Simulation summary

rVV10 predicts that a carbon substitutional on nitrogen (site 4 of 4) in Al4 Ge1 N6 Zn1 [Cm] (1 in 18) has a net spin magnetisation per cell of 0.998 Bohr magnetons and a maximum spin magnetic moment on a single atom of 0.293 Bohr magnetons.
DFT-HSE06 gives a manganese substitutional on vanadium (site 1 of 2) in intermetallic V3Cr5 [Cmmm] (1 in 12) a substitution energy E_sub of 1.7 eV.
DFT-PBEsol gives Y5NiSe4 [I4/m] an electronic density of states near the Fermi level (within about 0.4 eV) of 0.609 states/eV per atom.
DFT-PBEsol gives intermetallic ZrAgAl [P-62m] (remark: without LO-TO splitting) a highest phonon wavenumber at q = 0 (without LO–TO splitting) of 320 1/cm.
MACE-MPA-0 (machine-learned potential) predicts that the intermetallic Mg3RhCu2In3(10-10) surface [P-62m] (19.7 Å film) has a surface formation energy of 0.7 J/m^2.
PET-OMat-S (machine-learned potential) predicts that an indium substitutional on titanium in titanium tin sulfide Ti2SnS6 [P-31m] (1 in 6) (remark: doubtful: it includes the strain energy of another functional's geometry) has a substitution energy E_sub of 3.3 eV.
DFT-PBEsol predicts that the hafnium titanium zirconium oxide HfTi2ZrO8 [I-4] (remark: doubtful: the cell and its end members may not have kept one structure) has an energy of mixing ΔE_mix (reference states: Hf3ZrO8 and Ti3ZrO8, both in space group I-42m) of -52.58 meV/atom.
mBEEF gives an antimony substitutional on arsenic in Al1 As1 O4 [P2_1] (1 in 8) a calculated maximum bandgap in the neighbourhood of the Fermi energy of 4.494 eV and a calculated occupied-unoccupied gap of 4.494 eV.
r2SCAN+rVV10 predicts that a bismuth substitutional on selenium (next to 1 Mo and 2 V) in molybdenum vanadium selenide MoVSe4 [Pmma] (1 in 16) has an electronic density of states near the Fermi level (within about 0.4 eV) of 0.381 states/eV per atom, a degree of spin polarisation around EF of -21.10 %, a net spin magnetisation per cell of 4.504 Bohr magnetons and a maximum spin magnetic moment on a single atom of 1.274 Bohr magnetons.
DFT-r2SCAN gives a slab model of the (101) surface of intermetallic LaPd4In2 (about 9 Å thick (on the ordered crystal's own axes), with Cd for the outermost In) a workfunction of 4.4 eV.
DFT-PBEsol gives the (100) surface of CaGa3Al [I4mm] (6.5 Å film) a workfunction of 4.1 eV.
DFT (LDA) predicts that a carbon substitutional on nitrogen (next to 1 Ti and 5 Zr) in zirconium titanium nitride Zr3TiN4 [I4/mmm] (1 in 16) has an electronic density of states near the Fermi level (within about 0.4 eV) of 0.379 states/eV per atom.
DFT-r2SCAN predicts that a gold substitutional on iridium (site 2 of 4) in intermetallic Nb2Ir9Rh [P4/mmm] (5.56% Au) has a lattice parameter a of 3.886 Å, a lattice constant c of 11.70 Å, an average of the 12 shortest interatomic distances from the doping site of 2.792 Å and a relative change in volume per atom of 0.813 %.
DFT-r2SCAN predicts that a neutral interstitial hydrogen atom in intermetallic CaIrSn3 [I4mm] (25-atom cell, from the pure elements) has a ΔEf of 0.0 eV.
SOGGA11 predicts that Ni substituting for Si (site 1 of 2) in B3Si [Imma] (1 in 8) (remark: doubtful: it includes the strain energy of another functional's geometry) has a substitution energy E_sub of 2.1 eV.
HSEsol gives a (001) film of YScSb2 (about 8 Å thick ({110} on the underlying cubic axes)) a calculated bandgap energy of 0.0 eV.
MACE-MPA-0 (machine-learned potential) gives intermetallic Ca3Pt2Au [Cmmm] a formation energy of -0.9 eV per atom.
DFT-PBEsol gives a calcium substitutional on barium in intermetallic Ba2Mg17 [R-3m] (1 in 4) a substitution energy E_sub of 0.5 eV.
optB88-vdW gives a zinc substitutional on germanium in vanadium iridium germanide V6IrGe [Pm-3] (1 in 4) (remark: doubtful: it includes the strain energy of another functional's geometry) a substitution energy E_sub of 0.9 eV.
DFT (LDA) predicts that a bromine substitutional on selenium (site 2 of 2) in Cr1 S4 Se2 V2 [P3m1] (1 in 8) (remark: doubtful: it includes the strain energy of another functional's geometry) has a substitution energy E_sub of 1.2 eV.
DFT-r2SCAN gives the As1 Ir1 Te1(1 0 0) surface [Pmn2_1] (5.9 Å film) a nearest-neighbor distance averaged over all atoms of 2.445 Å, a film thickness t from the outermost nuclear positions of 4.391 Å and a shortest interatomic distance d_min of 2.342 Å.
DFT-PBEsol predicts that Bi substituting for Ge in NbGe2 [P3212] (1 in 18) has an electronic density of states near the Fermi level (within about 0.4 eV) of 0.370 states/eV per atom.
MACE-MPA-0 (machine-learned potential) gives the lithium strontium selenide Li2SrSe2 [P-3m1] an atomic volume of 24 Å³ per atom.
DFT-HSE06 predicts that the As1 Rh1 S1(0 1 0) surface [Pca2_1] (17.3 Å film) has a surface formation energy of 1.6 J/m^2.
HSE12s gives the intermetallic SrCaAu2Sn2(11-20) surface [P-3m1] (4.8 Å film) a calculated bandgap energy of 0.0 eV.
DFT-r2SCAN predicts that the intermetallic Co4PdNi(11-20) surface [P3m1] (7.6 Å film) has a magnetization M of 1.5 μB/atom.
mBEEF gives As substituting for Te in NbTeBr3 [P2/c] (1 in 8) a net spin magnetisation per cell of 1 Bohr magnetons and a maximum spin magnetic moment on a single atom of 0.401 Bohr magnetons.
PBEsol+D3(BJ) gives an ultrathin sheet of Cl1 Li1 O2 [P4_2/ncm] (2 layers) an ionization potential of 4.1 eV.
rev-vdW-DF2 predicts that In1 Si1 Te3 [P-31m] has a bulk modulus B of 27 GPa.
DFT-PBEsol predicts that a slab model of the (0001) surface of intermetallic CaY3 (about 11 Å thick ({0001} on the underlying hexagonal axes), with Sr for the outermost Ca) has a nearest-neighbor distance averaged over all atoms of 3.457 Å, an out-of-plane distance between the outermost atoms of 9.396 Å and a nearest-neighbor distance between a substituted site and the rest of the film of 3.673 Å.
DFT-PBEsol gives a titanium substitutional on hafnium in intermetallic HfRuPdGa [I-4m2] (1 in 8) an electronic density of states near the Fermi level (within about 0.4 eV) of 0.320 states/eV per atom.
DFT-r2SCAN gives tetragonal CrB an electronic density of states near the Fermi level (within about 0.4 eV) of 0.587 states/eV per atom.